Calculated properties

According to DFT-PBEsol, N<sub>C</sub> (next to 6 Ta) in Zr<sub>2</sub>Ta<sub>2</sub>MoC<sub>5</sub> in #12 (1 in 15) has an energy of substitution of -1.05 eV.

At the r²SCAN+SOC level, In<sub>Sn</sub> (11-fold site) in Sr<sub>3</sub>Sn<sub>5</sub> in #63 (1 in 20) (remark: doubtful: it includes the strain energy of another functional's geometry) shows an energy of substitution of 0.07 eV.

At the MACE-MPA-0 (machine-learned potential) level, P<sub>As</sub> (site 1 of 2) in Sc<sub>4</sub>As<sub>3</sub>Te in #194 (1 in 18) shows an energy of substitution of -0.24 eV.

At the DFT-HSE06 level, Sn<sub>Ga</sub> in Y<sub>3</sub>Pd<sub>4</sub>Ga<sub>4</sub> in #12 (1 in 12) (remark: doubtful: it includes the strain energy of another functional's geometry) shows an energy of substitution of 0.21 eV.

At the DFT-r2SCAN level, Mg substituting for Cu in Ba3Cu2Fe2O5Se2 in Fmmm (1 in 4) (remark: not the ground state) shows an energy of substitution of -1.74 eV.

According to optB88-vdW, As<sub>Ge</sub> in Hf<sub>3</sub>Ru<sub>4</sub>Ge in #47 (1 in 4) (remark: doubtful: it includes the strain energy of another functional's geometry) has an energy of substitution of 0.48 eV.

According to DFT (LDA), S<sub>O</sub> (site 5 of 6) in bismuth tetratitanate (Bi<sub>2</sub>Ti<sub>4</sub>O<sub>11</sub>) in #2 (1 in 22) (remark: doubtful: it includes the strain energy of another functional's geometry) has an energy of substitution of 4.58 eV.

At the PET-OMat-S (machine-learned potential) level, In<sub>Zn</sub> in Ba<sub>2</sub>ZnBi<sub>2</sub> in #15 (1 in 6) shows an energy of substitution of 0.36 eV.

At the DFT-r2SCAN level, O<sub>N</sub> (site 5 of 5) in In<sub>4</sub>Al<sub>2</sub>N<sub>5</sub>P in #156 (1 in 15) (remark: doubtful) shows an energy of substitution of -1.97 eV.

According to PET-OMat-S (machine-learned potential), In<sub>Al</sub> (site 2 of 4) in ordered Ba<sub>0.25</sub>Ca<sub>0.75</sub>Al<sub>2</sub> in #8 (1 in 24) has an energy of substitution of -0.01 eV.

At the DFT-HSE06 level, Ni<sub>Pt</sub> in Ir<sub>3</sub>Pt in #12 (1 in 9) (remark: doubtful: it includes the strain energy of another functional's geometry) shows an energy of substitution of -0.02 eV.

According to DFT-PBEsol, Si<sub>Zn</sub> in sphalerite (zinc(II) sulfide) (1 in 16) has an energy of substitution of 2.99 eV.

According to r²SCAN+SOC, Al<sub>Pt</sub> in L12 Pt<sub>3</sub>In (1 in 24) (remark: doubtful: it includes the strain energy of another functional's geometry) has an energy of substitution of -1.64 eV.

According to DFT-r2SCAN, Ti<sub>Nb</sub> (next to 4 Nb and 8 Pt) in Nb<sub>4</sub>RhPt<sub>3</sub> in #123 (1 in 16) (remark: doubtful) has an energy of substitution of -0.50 eV.

According to rVV10, Cl<sub>Se</sub> (site 2 of 2) in Se<sub>2</sub>S in #4 (1 in 24) has an energy of substitution of 0.54 eV.

According to vdW-DF2, Ga<sub>Pt</sub> (next to 6 S) in Sn<sub>2</sub>Pt<sub>2</sub>S<sub>5</sub>Se<sub>3</sub> in #156 (1 in 6) has an energy of substitution of -0.10 eV.

At the DFT-HSE06 level, Na<sub>Mg</sub> in MgVO<sub>3</sub> in #63 (1 in 6) (remark: doubtful: it includes the strain energy of another functional's geometry) shows an energy of substitution of 3.00 eV.

At the DFT-PBEsol level, P<sub>C</sub> in tantalum(IV) carbide (TaC) in #139 (under -1.6% of biaxial strain in the (001) plane, 1 in 16) (remark: doubtful) shows an energy of substitution of 2.60 eV.

According to DFT-HSE06, N<sub>S</sub> in MnNi<sub>3</sub>S<sub>4</sub> in #215 (1 in 16) has an energy of substitution of 1.95 eV.

According to MACE-MPA-0 (machine-learned potential), In<sub>Sn</sub> (site 1 of 2) in Ni<sub>8</sub>AgCu<sub>4</sub>Sn<sub>3</sub> in #47 (1 in 6) has an energy of substitution of 0.31 eV.

According to DFT-r2SCAN, Zn substituting for Co in PtCoO2 in R-3m (1 in 7) has an energy of substitution of 0.33 eV.

According to N12, Sr<sub>Ba</sub> (site 2 of 2) in Ba<sub>2</sub>NiP in #160 (1 in 14) (remark: doubtful: it includes the strain energy of another functional's geometry) has an energy of substitution of 0.02 eV.

At the WC level, Mo<sub>Ta</sub> (site 3 of 4) in TaW in #2 (1 in 16) (remark: doubtful: it includes the strain energy of another functional's geometry) shows an energy of substitution of -0.37 eV.

According to DFT-r2SCAN, Bi substituting for Sb (11-fold site) in Ti2Ru3Sb2 in R3m (1 in 14) has an energy of substitution of 1.14 eV.

According to MACE-MPA-0 (machine-learned potential), Li<sub>Ga</sub> (9-fold site) in LaPt<sub>6</sub>Ga<sub>4</sub> in #187 (1 in 12) has an energy of substitution of 0.49 eV.

According to DFT (LDA), Li<sub>Cr</sub> (12-fold site) in Cr<sub>23</sub>C<sub>6</sub> in #225 (1 in 23) has an energy of substitution of -0.04 eV.

At the DFT-r2SCAN level, Ga<sub>Ge</sub> in Ni2In-type MnCoGe (1 in 12) shows an energy of substitution of -0.11 eV.

According to DFT-PBEsol, W at the U position (W_{U}) in LiCaUF8 in I-4 (1 out of 4) (remark: doubtful) has an energy of substitution of 4.98 eV.

At the DFT-r2SCAN level, Zn<sub>Al</sub> (site 2 of 2) in ordered Ga<sub>0.25</sub>Al<sub>0.75</sub>N in #115 (1 in 24) shows an energy of substitution of 4.78 eV.

According to SG4, S<sub>Se</sub> in Cu<sub>5</sub>Se<sub>2</sub>O in #11 (1 in 8) (remark: doubtful: it includes the strain energy of another functional's geometry) has an energy of substitution of -0.14 eV.

According to SevenNet-l3i5 (machine-learned potential), Hf<sub>Sc</sub> (site 1 of 4) in Sc<sub>9</sub>ZrIn<sub>2</sub> in #123 (1 in 18) has an energy of substitution of 0.02 eV.

According to MS1, Ti substituting for Sc (4-fold site) in CaMgSc4O8 in R3m (1 in 16) (remark: doubtful: it includes the strain energy of another functional's geometry) has an energy of substitution of 2.29 eV.